Task: estimate the transition-state theory on HSE06-D3(BJ)//r²SCAN+rVV10 result for MoO2Cl2 adsorbed on silicon (100)-(2×1) surface in which every dimer carries one OH group and one hydrogen atom (OH always on the same side of the row) (1.18 nm² supercell, gas pressure 10 Pa) (remark: not checked against measurements).
Answer: log10 of the equilibrium fractional coverage by the intact molecule, ignoring reactions (250 °C) -4.8

Task: estimate the LDA on r²SCAN+rVV10 geometries result for a cubic MgO (100) slab model (rock salt, Fm-3m, 8 cation layers, no substrate) (2×2 surface unit cell, area 35 Å², NH3 adsorbed on both sides, 2 on each) (remark: not checked against measurements; sensitive to the arrangement of H).
Answer: magnitude of the difference between its faces' vacuum levels 0.00 eV

Q: What does RPBE on rescaled rev-vdW-DF2 geometries give for B diffusion into the Pt(111) surface (B coverage 2.1 × 10¹⁴ cm⁻², on-surface → subsurface (to 2.15 Å depth), lowest-energy site for each) (remark: not checked against measurements)?
A: The overall barrier (without zero-point energy) is 0.00 eV.

Task: estimate the DD-PBE0 result for diffusion of the O vacancy in bulk corundum Al2O3 (q = 0 e) (remark: not checked against measurements; not relaxed in its magnetic state).
Answer: migration barrier 4.92 eV

Q: What does optB88-vdW//rev-vdW-DF2 give for the reaction CH3C(N)NC(CH2)CH2(a) → CH2C(CH2)NC(CH2)N(a) + H(a) on δ-Ni2Si(100), Ni termination, b < a < c axis convention (remark: the same calculation in rev-vdW-DF2 missed its lab check)?
A: The activation barrier from the adsorbed reactant is 1.21 eV.

Q: What does ωB97M-V//PBE0-D3(BJ) give for the gas-phase reaction Cu(hfac)(cod) → Cu(hfac) + cod (cod: 1,5-cyclooctadiene, hfac: hexafluoroacetylacetonate) (remark: not checked against measurements)?
A: The reaction enthalpy at 298 K is 173.6 kJ/mol.

Q: What does r²SCAN on r²SCAN+rVV10 geometries give for intact adsorbed HNMe2 on F-terminated α-cristobalite SiO2(101) (4.9 F/nm²) (surface coverage 0.61 nm⁻²)?
A: The shift of the vacuum level by the adsorbate (relative to the adsorbate-free surface) is -0.89 eV.

Q: What does RPBE ΔSCF on r²SCAN+rVV10 geometries give for a Ga atom (bonded to 3 C, and to O of the surface) of intact adsorbed GaEt3 on Ru(0001)-(2×2) with 0.25 ML of O in hcp sites (surface coverage 0.99 nm⁻²) (remark: not checked against measurements; at best metastable, as a reacted form is lower)?
A: The core-level Ga 2p3/2 binding-energy shift (relative to Ga bonded to 3 C in gaseous GaEt3, after adding the adsorbate-free surface's work function) is -1.69 eV.

Q: What does r²SCAN+rVV10 give for the etch step (*Ge)2SiCl2 + HCl(g) → (*Ge)SiCl3 + *GeH (HCl breaking the Si-Ge back bond; once the site has reacted with 1 Cl2) on Si0.5Ge0.5(100)-(2×1), with one Cl on each dimer atom (at the Si that starts bonded to Cl at 2.03, Cl at 2.09, Ge at 2.37 and Ge at 2.43 Å, whose 2.37 Å bond breaks, 1.22 nm² cell) (remark: includes the strain of a crowded layer; one random arrangement of the alloy; other bonds change too)?
A: The length of the new Si-Cl bond in the product is 2.04 Å and the length of the new Ge-H bond in the product is 1.73 Å.

Task: estimate the rev-vdW-DF2 result for an adsorbed cobalt cluster of 6 atoms on single-layer WSe2 (lowest-energy structure found, unreacted with the surface) (remark: the same calculation in r2SCAN+rVV10 missed its lab check; rests on an intact structure that is metastable against reacting with the surface).
Answer: binding energy per atom against isolated adatoms (positive if bound) 1.04 eV, energy to detach one atom as an isolated adatom 2.02 eV, energy per atom relative to the bulk metal 2.05 eV, binding energy per atom against free atoms (positive if bound) 3.12 eV, energy to split into adsorbed clusters of 4 and 2 atoms 2.17 eV and energy to split into adsorbed clusters of 3 and 3 atoms 3.07 eV

Task: estimate the r²SCAN+rVV10 result for scandium and niobium co-doped tetragonal-phase ZrO2 (P42/nmc), at 12.5% and 12.5% of cation sites, respectively (relaxed lattice parameters and positions (zero stress), one Zr24Sc4Nb4O64 SQS, no configurational averaging).
Answer: effective coordination number of O 3.1 and mean bond length of O 2.121 Å

Q: What does r²SCAN + a Boltzmann size-effect model give for Ta2Si (I4/mcm, tetragonal) ((001)-oriented single crystal, current in the (001) plane at 90° to [100], completely diffuse boundary scattering at the surfaces) (remark: not checked against measurements; its bulk resistivity comes from a calculation that missed its lab check)?
A: The square-wire resistivity at 295 K (5 nm wide) is 77.5 μΩ cm, the square-wire resistivity at 295 K (10 nm wide) is 60.2 μΩ cm and the square-wire resistivity at 295 K (20 nm wide) is 51.3 μΩ cm.

Task: estimate the optB88-vdW//rev-vdW-DF2 result for AlH2(acetylacetonate) adsorbed on Al/Ir-terminated IrAl(110) (acac: acetylacetonate) (remark: the same calculation in rev-vdW-DF2 missed its lab check; a bond is so stretched that an adsorbate may be little more than its pieces).
Answer: adsorption energy (negative if bound) -3.53 eV and formation energy (against Al(s), CH4(g), H2O(g) and H2(g)) 0.36 eV

Q: What does DFT-HSE06 give for Al on Si's site in β-Si3N4 (P63/m) (net spin 1 μB at charge 0 and 0 μB at charge -1) (remark: such values missed their lab check)?
A: The effective phonon energy (charge 0, along the 0/-1 configuration coordinate) is 59 meV, the relaxation energy (charge -1, from the geometry of charge 0) is 0.87 eV, the Huang Rhys factor (charge -1, from the geometry of charge 0) is 11, the effective phonon energy (charge -1, along the 0/-1 configuration coordinate) is 70 meV and the emission width at 0 K (electron capture at charge 0) is 0.65 eV.

Task: estimate the PBE0-D3(BJ)//ωB97X-D3(BJ) result for the gas-phase dissociative ionization e⁻ + MoCl2(OMe) → MoCl2 + OCH3⁺ (rearranged) + 2 e⁻ (remark: not checked against measurements).
Answer: thermochemical threshold energy at 0 K 11.08 eV

Q: What does r²SCAN + T-matrix and Boltzmann transport give for Se replacing O in β-Ga2O3 (C2/m, monoclinic) (threefold O site next to two octahedrally coordinated Ga atoms, charge-neutral defect, isotropic average) (remark: this method missed its lab check)?
A: The threshold defect concentration (lowering the lattice thermal conductivity at 300 K by 10%) is 7e+19 cm⁻³.